Simulation summary

compound & symmetry & case & functional & remark & result \\
\hline
Ta$_{8}$Ru$_{3}$In & P4/mmm, tetragonal & - & hybrid DFT (HSE06) & - & density of states within about 0.4 eV of the Fermi level 0.643 states/eV per atom \\
W2Ru2Cu3Ni & Cm & - & vdW-DF2 & - & density of states within about 0.4 eV of the Fermi level 0.750 states/eV per atom \\
VS2 & Fd-3m & - & DFT (r2SCAN) & - & density of states within about 0.4 eV of the Fermi level 0.669 states/eV per atom; spin polarisation near the Fermi level 85.75 %; largest spin moment on one atom 1.173 μB \\
ZrTeSe & P$\bar{3}$m1, trigonal & keeping the PdTeSe lattice & HSE06+D3(BJ) & - & density of states within about 0.4 eV of the Fermi level 0.260 states/eV per atom \\
CoCu$_{11}$ & C2/m, monoclinic & - & DFT-PBEsol & - & density of states within about 0.4 eV of the Fermi level 0.519 states/eV per atom; spin polarisation near the Fermi level -35.98 %; largest spin moment on one atom 1.249 μB \\
LiAgCu$_{4}$Ga$_{2}$S$_{8}$ & Amm2, orthorhombic & at 15 GPa & optPBE-vdW & - & density of states within about 0.4 eV of the Fermi level 0.533 states/eV per atom \\
ordered Ta$_{8}$CuAuAl$_{0.5}$Ga$_{1.5}$ & I422, tetragonal & - & OFR2 & - & density of states within about 0.4 eV of the Fermi level 0.664 states/eV per atom \\
Hf3Nb3N4O6 & Amm2 & - & DFT-PBEsol & doubtful: the average over energy may be far from the value at the Fermi level itself, and can even change the other way & density of states within about 0.4 eV of the Fermi level 0.268 states/eV per atom \\
V$_{2}$Sn$_{3}$S$_{3}$Se$_{7}$ & P3m1, trigonal & keeping the V$_{2}$Pt$_{3}$S$_{3}$Se$_{7}$ lattice & rev-vdW-DF2 & - & density of states within about 0.4 eV of the Fermi level 0.438 states/eV per atom; spin polarisation near the Fermi level 62.61 %; largest spin moment on one atom 1.383 μB \\
BaSrMg$_{5}$Ag$_{5}$ & Pmmm, orthorhombic & - & AM05 & - & density of states within about 0.4 eV of the Fermi level 0.512 states/eV per atom \\
Mg$_{2}$Ge$_{3}$ZnS$_{6}$ & P2/m, monoclinic & - & r2SCAN+rVV10 & - & density of states within about 0.4 eV of the Fermi level 0.039 states/eV per atom \\
HfTaTeSSe$_{2}$ & Pm, monoclinic & - & DFT (LDA) & - & density of states within about 0.4 eV of the Fermi level 0.456 states/eV per atom \\
CuGa$_{2}$Te$_{4}$ & Aem2, orthorhombic & - & HISS & - & density of states within about 0.4 eV of the Fermi level 0.383 states/eV per atom \\
chromium titanium aluminium carbide & P6$_{3}$/mmc, hexagonal & +2% [0001] uniaxial strain, lateral dimensions fixed & hybrid DFT (HSE06) & - & density of states within about 0.4 eV of the Fermi level 0.252 states/eV per atom; spin polarisation near the Fermi level 11.29 %; largest spin moment on one atom 2.186 μB \\
copper indium selenide & R3m, rhombohedral & - & hybrid DFT (HSE06) & - & density of states within about 0.4 eV of the Fermi level 0.062 states/eV per atom \\
ZrSn$_{3}$Se$_{6}$Te$_{2}$ & P3m1, trigonal & - & r2SCAN+rVV10 & - & density of states within about 0.4 eV of the Fermi level 0.192 states/eV per atom \\
Mn$_{2}$Mg$_{5}$Ga & Pbam, orthorhombic & - & hybrid DFT (HSE06) & - & density of states within about 0.4 eV of the Fermi level 0.401 states/eV per atom; spin polarisation near the Fermi level -19.43 %; largest spin moment on one atom 4.521 μB \\
orthorhombic Be$_2$Ag$_4$SiGeTe$_8$ & No. 38 & - & DFT (r2SCAN) & - & density of states within about 0.4 eV of the Fermi level 0.179 states/eV per atom \\
CoPtNi$_{3}$Al$_{5}$ & P4mm, tetragonal & P4mm ordering, 9% unlike pairs & DFT (r2SCAN) & - & density of states within about 0.4 eV of the Fermi level 0.393 states/eV per atom; spin polarisation near the Fermi level 2.65 %; largest spin moment on one atom 0.857 μB; energy relative to the P4mm order with 18% unlike pairs -11.38 meV/atom \\
AlIn & Pmmn & - & hybrid DFT (HSE06) & doubtful: the k-mesh, or the interpolation on it, may be too coarse & density of states within about 0.4 eV of the Fermi level 0.425 states/eV per atom \\
SnGe3C10 & R3m & - & GFN1-xTB (tight binding) & - & density of states within about 0.4 eV of the Fermi level 0.104 states/eV per atom \\
Hf2Zr2S5Te3 & Pm & - & DFT (LDA) & - & density of states within about 0.4 eV of the Fermi level 0.188 states/eV per atom \\
Zr$_{4}$TiTaN$_{6}$ & Amm2, orthorhombic & (100) in-plane biaxial strain of +2% & WC & - & density of states within about 0.4 eV of the Fermi level 0.332 states/eV per atom \\
Cu4Ge2Se3S3 & Pmm2 & Pmm2 order with 56% unlike pairs & DFT (r2SCAN) & - & density of states within about 0.4 eV of the Fermi level 0.153 states/eV per atom \\
SrMgZnSi$_{2}$ & I$\bar{4}$, tetragonal & - & DFT (r2SCAN) & - & density of states within about 0.4 eV of the Fermi level 0.218 states/eV per atom; energy relative to the I-4m2 order 4.830 meV/atom \\
Re3Pt12Cu & P4/mmm & +1.5% shear strain between [001] and [100] & PBEsol+SOC & - & density of states within about 0.4 eV of the Fermi level 1.096 states/eV per atom \\
LaCu$_{3}$O$_{4}$ & Pm$\bar{3}$n, cubic & - & mBEEF & - & density of states within about 0.4 eV of the Fermi level 0.407 states/eV per atom \\
AlMo & R$\bar{3}$m, rhombohedral & - & LDA (VWN) & - & density of states within about 0.4 eV of the Fermi level 0.688 states/eV per atom \\
Fe$_{2}$GaC & P$\bar{6}$m2, hexagonal & - & DFT (r2SCAN) & - & density of states within about 0.4 eV of the Fermi level 0.468 states/eV per atom; largest spin moment on one atom 1.611 μB \\
Sb3AsS3 & R-3m & +1.5% biaxial strain in the (0001) plane & rev-vdW-DF2 & - & density of states within about 0.4 eV of the Fermi level 0.127 states/eV per atom; energy relative to the unstrained cell 3.142 meV/atom; mean in-plane stress, positive in tension 1.349 GPa \\
Sn2Ti2S3Te5 & P3m1 & - & OFR2 & - & density of states within about 0.4 eV of the Fermi level 0.590 states/eV per atom \\
AgIn$_{5}$ & I4/mcm, tetragonal & - & MS1 & doubtful & density of states within about 0.4 eV of the Fermi level 0.361 states/eV per atom \\